Au2Tl2I3Br5 (P1, #1) (+1.5% (001) biaxial strain) was studied in r²SCAN+rVV10, where its energy relative to the unstrained cell equals 1.009 meV/atom and its mean in-plane stress, positive in tension equals 0.303 GPa.